First-principles data

NiLaC2 [Amm2], r2SCAN-optimized geometry with lattice parameters a < b < c / r2SCAN meta-GGA / specific Sharvin conductance, (001) plane: 0.359 ×10¹⁵ S/m² / specific Sharvin conductance, (100) plane: 0.532 ×10¹⁵ S/m² / specific Sharvin conductance, (010) plane: 0.430 ×10¹⁵ S/m² / specific Sharvin conductance, (110) plane: 0.506 ×10¹⁵ S/m² / specific Sharvin conductance, (101) plane: 0.505 ×10¹⁵ S/m² / specific Sharvin conductance, (011) plane: 0.397 ×10¹⁵ S/m²
gaseous MnBr, name: manganese monobromide / ωB97M-V without VV10//ωB97X-D3(BJ) (remark: not checked against measurements) / electronic contribution to the mean static polarizability: 10.3 Å³
adlayer of dmbd on Ru(0001), 1.02 nm² cell, dmbd: 2,3-dimethylbutadiene / RPBE//rev-vdW-DF2 (remark: not checked against measurements; a forced packing, past saturation) / mean energy of adsorption per adsorbed species at 3.9 nm⁻² (more negative = stronger binding, zero = unbound): 1.25 eV
non-crystalline InGaZnO4 formed by cooling at 3 kelvin per picosecond, Zn atom (neighbours O at 1.87, 1.92, 1.98 and 2.04 Å; nearest metal Zn at 3.11 Å), quenched, defect-free, sample ID 5 / HSE06 ΔSCF on r²SCAN geometries (remark: not checked against measurements; a learned potential made the glass) / Zn 2p chemical shift in binding energy, referenced to the average of all Zn sites in the defect-free film: -0.60 eV
organosilicate glass (SiCOH) with CH2 as a quarter of its bridges (modelled as Si32C16O48H32), one CO2 molecule, at one cell's bottleneck, in a ring of 8 Si, 2 C and 6 O atoms, centred 1.58 Å from the nearest atom of the undisturbed glass, closest contact O to H 2.32 Å / r²SCAN+rVV10 (remark: not checked against measurements; the glass is a bond-switching model) / E_a for permeation (highest transition state on the easiest route through the glass vs. the free gas): 0.34 eV / overall diffusion barrier along the optimal minimum-energy path (MEP) through the glass, referenced to the lowest-energy site: 0.78 eV / ZPE-corrected minus uncorrected permeation barrier: 0.03 eV
gas-phase reaction Al(iPr-amd)(CH3)2 → Al(CH3CH(CH2)NC(CH3)NCH(CH3)CH3)(CH3) + CH4, iPr-amd: N,N'-diisopropylacetamidinate / RPBE//PBE0-D3(BJ) (remark: not checked against measurements) / ΔH_rxn at 298 K: 103.2 kJ mol⁻¹
gaseous MoI4, name: molybdenum tetraiodide / ωB97M-V//ωB97X-D3(BJ) (remark: not checked against measurements; probably a little low, as the bonds to iodine come out too short) / EA_vert: 2.66 eV
Co(0001) with 1.2 Cl per nm² on its terrace, etch step *CoCl2 + *Cl → CoCl3(g) (the Co is an adatom, and takes Cl from the terrace), 0.84 nm² cell / r²SCAN+rVV10 (remark: the open-shell product is less sure) / zero-point correction to the reaction energy to the separated products: -0.02 eV
perovskite SrTiO3:Ba (1 Ba_Sr per 4 f.u.), (001) film at +3% biaxial strain, space group Pmm2, pseudocubic axes a ≤ b / r²SCAN+rVV10 (remark: this method missed its lab check; for one orientation of the dopants; the cell is polar, so this may be a frozen ferroelectric's response; its symmetry isn't settled; r2SCAN+rVV10 missed a lab check of how strain shifts anatase's soft mode; omits the quantum motion that keeps real SrTiO3 non-polar) / soft TO mode frequency for E ∥ a: 112 cm^-1 / soft-mode frequency along the b axis: 112 cm^-1 / polar soft-mode frequency ω_SM along c: 133 cm^-1 / soft-mode fraction of the ionic dielectric constant along a: 0.21 / proportion of the ionic dielectric response along b arising from the soft phonon: 0.21 / soft-mode share of the c-axis lattice permittivity: 0.13
pristine CoSi2(111) terminated by a complete Si–Co–Si triple layer, N atom (bonded to 2 C and Hf) of intact adsorbed Hf(NMe2)4, surface coverage 0.91 nm⁻² / PBEsol ΔSCF on r²SCAN+rVV10 geometries (remark: not checked against measurements; the hole is probably overscreened in this small cell) / ΔBE(N 1s) vs. N bonded to 2 C and Hf in Hf(NMe2)4(g) after adding Φ of the adsorbate-free surface: 0.43 eV
InSb [F-43m], scandium replacing indium at the intrinsic stacking fault on the (111) plane, charge state 0 / r²SCAN (VASP) (remark: not checked against measurements) / ΔE_seg (site adjacent to the fault plane, nearest position, negative = segregation favored): -0.070 eV / change in the fault energy per 1% of sites (of the In sites, estimated for a dilute random solution): -1.2 mJ/m²
quartz (SiO2) [P3221], complex formed by boron at the silicon position and a vacant oxygen site, N↑ − N↓ equivalent to 0 μB at q = +1 and 1 μB at q = 0, higher-lying local minimum at q = +1 / HSE06 hybrid DFT (remark: such values missed their lab check) / photoluminescence linewidth at 0 K for recombination of a valence-band hole with the defect in charge state 0: 0.75 eV
ion-pair production in the gas phase (e + SF2 → SF⁺ + F⁻ + e) / PBE0-D3(BJ)//ωB97X-D3(BJ) (remark: not checked against measurements) / 0 K thermochemical threshold energy: 10.61 eV
aqueous Si-O scission with NH3 as the etching species (Si(OSiH3)(OH)2-OSiH3 cluster for SiO2), associative pathway, 3 additional explicit waters, etchant concentration 1 mol/L / B3LYP-D4/C-PCM (remark: this method missed its lab check) / rise in G at 25 °C evaluated between the same two points as the ωB97M-V barrier: 135.2 kJ mol⁻¹
single gas-phase pair of neutral Mn and Mo atoms, state: lowest found, energy reference: free atoms / scalar-relativistic ωB97M-V (remark: not checked against measurements) / V(r = 0.6 Å): 961.8 eV / V(r = 0.7 Å): 526.6 eV / V(r = 0.8 Å): 290.1 eV / V(r = 0.9 Å): 164.7 eV / V(r = 1 Å): 95.52 eV / V(r = 1.1 Å): 55.70 eV
clean Si(111)-2×2 with adatoms, band of the Si-H stretch of SiH bonded to four Si (one mode per cell) at the reacting site after the step Si2H6(g) → Si2H5* + H* (at an adatom and the nearest rest atom (bare Si and bare Si)), 1.5 nm² cell / r²SCAN+rVV10 (remark: the product may have lower forms) / band position (harmonic approximation): 2119 cm^-1 / anharmonic wavenumber ν̃_anh (Morse approximation): 2035 cm^-1 / harmonic vibrational frequency upon H-to-D isotopic substitution: 1526 cm^-1
ZrF3⁻ formation through loss of neutral NH2 in DEA to gaseous ZrF3(NH2) / B2GP-PLYP-D3(BJ)//ωB97X-D3(BJ) (remark: not checked against measurements) / 0 K thermochemical threshold energy: 3.34 eV
amorphous In-Zn oxide (In:Zn = 1:2), O atom (bonded to 2 In and 1 Zn; 3.61 Å from the defect) at an O vacancy holding one H (charge -1; as H on metal; the missing O was bonded to 4 In; nearest metals In at 1.9 Å, In at 2.2 Å, In at 2.3 Å, In at 2.7 Å and Zn at 2.9 Å) / r2SCAN meta-GGA (remark: such values missed their lab check; a learned potential made the glass; it may ionize in a larger cell; metals trap two of the electrons, and in HSE06 such forms are almost never as stable as charge +1; the sign means little, as η is near 1) / nuclear quadrupole coupling constant C_Q of ¹⁷O: 4.65 MHz / quadrupole asymmetry parameter η: 0.96
Ba-doped tetragonal (P42/nmc) ZrO2 with Ba on 6.25% of cation sites and compensating vacancies on 3.12% of O sites, epitaxially strained to the (111) plane of the polar phase at +2% biaxial strain, in its own lowest-energy orientation, single Zr30Ba2O62 SQS / DFT-LDA (remark: not checked against measurements; the tetragonal cell is distorted, and is tetragonal only on average) / mean optical dielectric constant: 5.45
Rh [Fm-3m], rhodium vacancy at a coherent twin boundary with (111) as the twin plane / r2SCAN meta-GGA / defect relaxation volume away from the fault, in the bulk-like region: -5.0 Å³
CuCl2(001), reaction Cu* + Cl* + C2H6(g) → Cu(C2H5)* + HCl(g) at a top Cu atom (originally bonded to 4 Cl), 1.67 nm² cell / r²SCAN+rVV10 (remark: not checked against measurements; a lower magnetic state may exist; a state may be metastable; an electron also moves, which the equation doesn't show; its electronic state is in doubt) / ΔE of ligand uptake: 1.46 eV
Al-doped polar orthorhombic ZrO2 (Pca2₁) with Al on 6.25% of cation sites and charge-compensating vacancies on 1.56% of O sites, film orientation (111), biaxial strain 0%, alloy model: one Zr30Al2O63 SQS, domain state: single, tensor axes: 1 = long axis, 3 = P direction from the fluorite reference / r2SCAN meta-GGA (remark: not checked against measurements) / C11: 296 GPa / C22: 379 GPa / C33: 389 GPa / C23: 132 GPa / C13: 94 GPa / C12: 118 GPa
a-In–Ga–Zn–O with cation ratio In:Ga:Zn = 3:1:2, In atom (bonded to 5 O at 2.05 to 2.31 Å), quenched, defect-free, sample ID 1 / r2SCAN meta-GGA (remark: such values missed their lab check, which had only other elements; a learned potential made the glass) / ¹¹⁵In quadrupolar coupling constant C_Q: -206 MHz / quadrupole asymmetry parameter η: 0.39
the aqueous cleavage of the Si-N bond of Si(NH2)3-NHSiH3 (a cluster model of silicon nitride) by HF with H3O⁺, 3 further explicit waters, etchant at 1 mol/L, its parts already together, associative path / ωB97M-V/SMD//B3LYP-D4 (remark: this method missed its lab check) / reactant complex (RC) electronic energy relative to infinitely separated reactants: -106.8 kJ mol⁻¹ / ΔE‡_el (separated reactants → TS1, Si-F bond formation): -108.3 kJ mol⁻¹ / electronic energy ΔE of the first intermediate (an adduct) with the separated reactants as zero: -200.2 kJ mol⁻¹ / electronic energy of TS2 (Si–O bond formation) relative to separated reactants: -165.1 kJ mol⁻¹ / electronic energy of the adduct intermediate IM2 with respect to the separated reactants: -179.2 kJ mol⁻¹ / electronic energy of TS3 (2 H transfers) relative to the separated reactants: -157.6 kJ mol⁻¹